formula & space group & case & functional & remark & result \\
\hline
amorphous In-Ga-Zn oxide (In:Ga:Zn = 1:3:6) & - & Zn atom (bonded to 4 O; 3.69 Å from the defect) at an O vacancy holding two H (charge +2; as one H on metal and a hydroxyl; the missing O was bonded to 4 Zn; nearest metals Zn at 1.8 Å, Zn at 2.1 Å, Zn at 2.7 Å, Zn at 2.9 Å and Ga at 3.5 Å) & HSE06 on r²SCAN geometries & such values missed their lab check; a learned potential made the glass & zinc-67 quadrupolar coupling C_Q 26.9 MHz \\
model of the nitrided Si(001)–SiO$_2$ interface & - & Si atom (bonded to 1 H at 1.52 Å, 1 O at 1.65 Å and 2 Si at 2.33 to 2.34 Å; bonded to the added H; 1.3 Å into the Si from the interface) at a regular Si-Si bond with added H and OH (charge 0; 1.0 Å into the Si from the interface) in a stack & r²SCAN ΔSCF on HSE06 geometries & atoms' shifts narrowly missed their lab check; one small model of the interface; the frozen core made Si's shifts 12% too large in test molecules & Si 2p core-level binding-energy shift ΔE$_B$ from the average peak position inside the pristine silicon 1.23 eV \\
W(001)/orthorhombic Hf$_{0.5}$Zr$_{0.5}$O$_2$/W(001) stack with 6.0 extra O atoms per nm² & - & added F atom (bonded to 2 Zr at 2.09 to 2.10 Å with an angle of 142°; 2.5 Å into the orthorhombic Hf0.5Zr0.5O2 from the electrode's outer plane that the polarization points towards) at interstitial F (2.5 Å into the orthorhombic Hf0.5Zr0.5O2 from the electrode's outer plane that the polarization points towards) in a stack & PBEsol ΔSCF on r²SCAN geometries & atoms' shifts narrowly missed their lab check; one small model of the interface; the stack has a lower, rebuilt form; includes a wider rearrangement of the stack; the oxide's binding energies are probably too high & F 1s XPS peak position in binding energy (E$_F$ = 0, calibrated to one measured peak) 685.20 eV \\
rhodium aluminide (RhAl) & Pm$\bar{3}$m & vacancy-mediated migration of sodium, on Rh's site, paired with a vacancy of Rh & PBEsol on r²SCAN geometries & not checked against measurements & binding energy of the solute–vacancy pair (positive values mean binding) 0.13 eV \\
antipolar orthorhombic (Pbca) ZrO2 with Sc on 6.25% of the cation sites, compensating vacancies on 1.56% of the O sites and uncompensated vacancies on 3.12% of the O sites & - & stress-free, one quasi-random Zr30Sc2O61 cell & r²SCAN+rVV10 & not checked against measurements & smallest pseudocubic lattice constant 5.032 Å; median of the three pseudocubic lattice parameters 5.073 Å; largest of the three pseudocubic cell lengths 5.247 Å \\
Ge(110) bearing one H per top Ge atom, following adsorption of 0.7 HCl per nm² & - & reaction HCl(g) → HCl(surface, split or whole), 1.36 nm² cell & HSE06//r²SCAN+rVV10 & r2SCAN+rVV10 missed its lab check on metals; a rebuilt layer, which a real surface needn't reach & average reaction energy from zero to this coverage 0.08 eV \\
short-circuited Cu(111)/Pca2_1-Hf$_{0.5}$Zr$_{0.5}$O$_2$(001)/Cu(111) heterostructure & - & 8 cation planes thick, ordered alloy, fcc Cu strained to fit the film, abrupt single-domain model, polarization counted from cubic fluorite, polarized from bottom to top, with one O moved from the film's outermost layer into the electrode at the top interface, one per 79 Å², neutral cell, planes counted from the interface that the polarization points away from & r²SCAN+rVV10 & not checked against measurements & mean QTAIM charge of the cations in cation plane 1 2.59 e; mean QTAIM charge of the cations in cation plane 2 2.67 e; mean QTAIM charge of the cations in cation plane 3 2.67 e; mean QTAIM charge of the cations in cation plane 4 2.68 e; mean QTAIM charge of the cations in cation plane 5 2.68 e; mean QTAIM charge of the cations in cation plane 6 2.68 e \\
gas-phase conversion of TaClI$_4$ to TaCl$_2$I$_3$ via protonolysis by HCl with release of HI & - & - & PBE0-D3(BJ)//ωB97X-D3(BJ) & the same calculation in ωB97M-V missed its lab check on transition metals' reaction enthalpies & reaction enthalpy ΔH$_r$ (298 K) -13.9 kJ/mol \\
O vacancy with added NH near the interface of nitrided SiO2 on the polar faces of 4H-SiC & - & 0.9 Å into the amorphous SiO2 from interface 1, the Si face, (0001), of 4H-SiC against nitrided SiO2 & HSE06 & one site in one model; a metastable level; the passivant doesn't stay bonded at the defect; this method missed its lab check & -1/-2 trap level above the valence band edge of 4H-SiC 2.55 eV \\
RhSi & Pnma & Na migration by the vacancy mechanism, on Si's site, paired with a vacancy of Si, axes b < a < c & optB86b-vdW on r²SCAN geometries & not checked against measurements; activation energies built on it missed their lab check & energy barrier for migration parallel to [010] 1.20 eV; E$_m$ (3D), upper bound 2.03 eV; energy of the highest solute–vacancy exchange transition state above the lowest-energy solute–vacancy pair 0.45 eV \\
gaseous Ir(NMe2)3 & - & name: tris(dimethylamido)iridium & G0W0@ωB97X-D3(BJ)//ωB97X-D3(BJ) & not checked against measurements & negative of the energy of occupied level 13 relative to vacuum, counted from the highest, degenerate levels grouped 22.5 eV; negative of the energy of occupied level 14 relative to vacuum, counted from the highest, degenerate levels grouped 27.1 eV \\
dissociative electron capture by gaseous TiF$_4$(CO) to give TiF$_3$(CO)⁻ and atomic fluorine & - & - & CCSD(T)//ωB97X-D3(BJ) & not checked against measurements & thermodynamic threshold (T = 0 K) 3.75 eV \\
a-In–Ga–Zn–O with cation ratio In:Ga:Zn = 4:1:1 & - & Ga atom (bonded to 4 O at 1.83 to 1.89 Å), defect-free, quenched sample 5 & LAK on r²SCAN geometries & such values missed their lab check; a learned potential made the glass; the sign means little, as η is near 1 & nuclear quadrupole coupling constant C_Q of ⁷¹Ga 7.5 MHz \\
non-crystalline In-Ga oxide of metal composition In:Ga = 1:2 & - & Ga atom (bonded to 5 O at 1.87 to 2.34 Å), defect-free, quenched sample 5 & LAK on r²SCAN geometries & such values missed their lab check; a learned potential made the glass & nuclear quadrupole coupling constant C_Q of ⁷¹Ga -13.4 MHz \\
BPSG with an atomic ratio B:P:Si = 3:2:14 (modeled as Si$_{28}$B$_6$P$_4$O$_{75}$) & - & reaction B-O + H2S → B-SH + H-O of one molecule with one B-O bond, at one 1.36 Å bond picked for a low product, with the attacked B bonded to 3 O, and the leaving O to 1 B and 1 Si at an angle of 149° to the bond, at the transition state & r²SCAN+rVV10 & the glass is a bond-switching model & net charge on the attacked B by Bader partitioning 2.31 e; Bader charge q(O) of the leaving atom -1.52 e; partial charge (Bader) on the molecule's S -0.36 e; net atomic charge of the transferred H from Bader analysis 0.45 e \\
red copper oxide (Cu$_2$O) & Pn$\bar{3}$m & point defect Nb$_{\mathrm{Cu}}$ & r2SCAN & - & nearest-neighbour Nb–O distance, charge state 0 1.77 Å; Δr(Nb) from the lattice site, q = 0 0.22 Å; nearest-neighbour Nb–O distance, charge state -1 1.77 Å; Δr(Nb) from the lattice site, q = -1 0.26 Å; nearest-neighbour Nb–O distance, charge state -2 1.81 Å; Δr(Nb) from the lattice site, q = -2 0.24 Å \\
H diffusion along the coincidence interface of Cu(111) with O-terminated α-quartz SiO2(0001) & - & matched at 4:1 surface cells, rotated by 0°, SiO2 strained by 2.8% and 2.8% & r2SCAN & this method missed its lab check; an idealized interface & substitutional hydrogen energy relative to the most stable hydrogen state there 0.00 eV; excess energy of H on an interstitial site over the most favorable H configuration there 0.19 eV \\
enol-Hacac(ads) on pristine TaC(100) & - & coverage 0.78 per nm², intact & r²SCAN+rVV10 & - & sum of the net atomic Bader charges over the adsorbate -1.15 e; Δφ upon adsorption -0.04 eV \\
tungsten(IV) sulfide (WS$_2$) & - & S primary knock-on atom (PKA), 2H polytype, bonded to 3 W, 150-atom cell at 0 K, at r2SCAN+rVV10's lattice, kicked about 3° off [000-1], 128° from pointing at a bonded neighbour, on a line that passes 0.2 Å from the W atom 4.7 Å ahead, one trajectory after a recoil of 9.09 eV & HSE06 on r²SCAN geometries & not checked against measurements & trajectory maximum of E$_{pot}$ − E$_{pot}$(perfect crystal) 8.75 eV \\
bilayer of BiTeBr (Te-Bi-Br from the bottom) in AbC BaC stacking & - & sites lettered from the bottom, anions in capitals & r²SCAN+rVV10 & not checked against measurements & relative energy ΔE (reference: AbC AcB stacking) -4.58 meV per unit cell; potential step ΔV (upper minus lower vacuum) -1582.7 mV; electron transfer between the layers (positive when the upper layer gains electrons) -0.76 ×10¹² cm⁻² \\
non-crystalline In-Zn oxide of metal composition In:Zn = 2:1 & - & O atom (bonded to 2 In and 2 Zn; 3.18 Å from the defect) at an O vacancy holding two H (charge +2; as one H on metal and a hydroxyl; the missing O was bonded to 2 In and 2 Zn; nearest metals Zn at 2.2 Å, In at 2.2 Å, Zn at 2.3 Å, In at 2.6 Å and In at 2.9 Å) & r2SCAN & not checked against measurements; a learned potential made the glass; includes a lasting rearrangement of the glass; without the cell's charged background, about 0.2 eV higher per unit of positive charge; with the core hole its sign may differ & initial-state O 1s core-level shift (CLS) from the mean O binding energy in the defect-free film -0.09 eV; defect-induced initial-state shift in the O 1s binding energy of the same atom -0.01 eV \\
non-crystalline In-Zn oxide of metal composition In:Zn = 5:1 & - & In atom (with a share of the trapped electrons; neighbours O at 2.17, 2.25, 2.30, 2.32 and 2.45 Å; nearest metal Zn at 2.79 Å; 3.53 Å from the defect) at interstitial H (charge -1; as a hydroxyl; nearest metals Zn at 2.4 Å, In at 2.6 Å, In at 2.6 Å, In at 2.7 Å and In at 2.9 Å) & r2SCAN & not checked against measurements; a learned potential made the glass; metals trap two of the electrons, and in HSE06 such forms are almost never as stable as charge +1; includes a lasting rearrangement of the glass; without the cell's charged background, about 0.2 eV higher per unit of positive charge; with the core hole its sign may differ & initial-state In 1s core-level shift (CLS) from the mean In binding energy in the defect-free film 0.42 eV; defect-induced initial-state shift in the In 1s binding energy of the same atom 0.68 eV \\
a single Pt adatom on Pd(100) & - & - & transition-state theory on r²SCAN+rVV10 with PBEsol's prefactor & this method missed its lab check on barriers; the slab's magnetism may be an artefact & hopping rate per path in the easiest direction at 25 °C 1.8e-07 s⁻¹; hopping rate per path in the easiest direction at 100 °C 0.0012 s⁻¹; hopping rate per path in the easiest direction at 250 °C 30 s⁻¹; hopping rate per path in the easiest direction at 400 °C 7900 s⁻¹ \\
rutile germanium(IV) oxide & P4$_2$/mnm & F$_{\mathrm{O}}$-As$_{\mathrm{Ge}}$ complex, charge +1, spin 1/2, about Cs symmetry, nucleus: Ge with 6 O at 1.84 to 1.93 Å, 2.84 Å from the atom with the most spin & PBEsol on HSE06 geometries & this charge is never the stable one; the isotropic part lacks core polarization & a$_{iso}$(⁷³Ge) -22.8 MHz; uniaxial part (A∥ − A$_{iso}$)/2 of the Ge-73 hyperfine tensor -0.14 MHz \\
HCl-induced Al–O bond scission in Al(OH)$_2$(H$_2$O)-OSi(OH)$_3$ (a cluster representing aluminum silicate) in water & - & 3 further explicit waters, etchant at 1 mol/L, its parts already together, a path on which the metal first binds the new group & r²SCAN-D4/SMD//B3LYP-D4 & this method missed its lab check; the change with temperature is unreliable; the metal has fewer neighbors than in many solids, so may react far more easily than its film; the metal may hold too few waters; ωB97M-V's barriers on metals are below measured ones; forms with a further bridge, which can be much lower, were left out & per-bond log10 TST rate (rate in s⁻¹) for 1 M preassociated etchant at T = 80 °C 4.3 \\
monolayer α-In$_2$Se$_3$-type AlInSe$_3$ whose planes run Se, Al, Se, In, Se from the bottom & - & the polar form is the one with its fourfold metal below, lowest form kept from a search in a 2×2 cell, on the polar form's lattice, space group Cm & r²SCAN+rVV10 & not checked against measurements; only roughly relaxed, and may have returned to the polar or another known form & energy measured from that of the polar configuration 65.00 meV per 5-atom cell; magnitude of the dipole potential step across it 0.07 V; thickness measured from the bottom atomic plane to the top atomic plane 6.97 Å \\
aqueous half-reaction [VOF(OH)2] + 2 H2O + H⁺ + e⁻ ⇌ [VOF(OH)(H2O)3] & - & - & ωB97M-V/SMD//B3LYP-D4 with 12 explicit outer waters & the method's mean absolute error on like measurements is 0.19 V; a species often fell apart among outer waters; a structure keeps a stray imaginary mode & standard electrode potential relative to the standard hydrogen electrode (SHE) 1.13 V \\
clean β-Ga$_2$O$_3$(010) slab & - & ordered monolayer of the carboxylic acid C7H6O2 (R-COOH → RCOO* + H*, R = phenyl, H* on a surface anion), 4.37 molecules per nm², 3 per cell & r²SCAN+rVV10 on rev-vdW-DF2 geometries & not checked against measurements; the uncoated surface has a lower, rebuilt form & reaction energy per molecule relative to the uncoated surface and gas-phase molecules (negative = favorable) -3.01 eV \\
HfF$_4$(100) slab with one more HfF$_4$ unit & - & reaction Hf(NMe2)* + F* + HNMe2(g) → Hf(NMe2)2* + HF(g) at the added Hf atom (originally bonded to 6 F), 1.52 nm² cell & ωB97M-V//r²SCAN+rVV10 & not checked against measurements & ligand-uptake reaction energy 1.07 eV \\
the reaction O2* → 2 O* on Rh(211) precovered with 2.8 CH2CHCH2 per nm² & - & 1.07 nm² cell & rev-vdW-DF2 & not checked against measurements; the layer rearranges into a higher form than its reference, and a lower one may exist & reaction energy for separately adsorbed reactants and products -2.07 eV \\
bis(cyclopentadienyl)magnesium adsorbed on a bare Cu(100) slab & - & coverage 0.99 per nm², intact & rev-vdW-DF2 & the same calculation in r2SCAN+rVV10 missed its lab check; at best metastable, as a reacted form is lower in r2SCAN+rVV10 & E$_{ads}$ (negative for stable adsorption) -0.79 eV \\
Ti(0001) (clean surface) & - & surface Ti atom (bonded to H and 9 Ti; level with the adsorbate-free surface's top heavy atom; one of 2 alike) beside the adsorbed product of the step H2O → OH* + H* (H2O dissociates at a bond to H), coverage 0.84 per nm² & RPBE ΔSCF on r²SCAN+rVV10 geometries & its lab check passed, but had no case like this; the product may have lower forms & Ti 2p3/2 core-level binding energy (CLBE, Fermi-level reference, aligned to one measured peak) 453.74 eV; ΔE$_B$(Ti 2p3/2) relative to the substrate line 0.01 eV \\